1. bare W(110), reaction HfCp(NMe2)3 → C11H22HfN3* + H* (by C-H scission; HfCp(NMe2)3 = (cyclopentadienyl)tris(dimethylamido)hafnium) at a full inhibitor layer of (dimethylamino)trimethylsilane (bound by SiMe3(NMe2) → SiC5H14N* + ½ H2; 2.0 per nm²), less one molecule per cell,, 1.48 nm² cell, gas at 10 Pa: transition-state theory on r2SCAN+rVV10 (remark: not checked against measurements; an unconfirmed saddle; with estimated vibrations) Arrhenius activation energy of the reaction from the adsorbed state at 250 °C 0.73 eV, log10 of the frequency factor for reaction of the adsorbed molecule in s⁻¹ at 250 °C 13.1, log10[k(250 °C)/s⁻¹] for the adsorbed precursor state reacting 6.0, log10(k_−1/s⁻¹) for the reverse step at 250 °C -1.2, log10 of the reactive uptake coefficient at 250 °C 0.0
2. MoSi2 (I4/mmm), Mo vacancy at the stacking fault on (110), with a shift of 1/4[1-11]: r2SCAN defect relaxation volume away from the fault, in the bulk-like region -3.1 Å³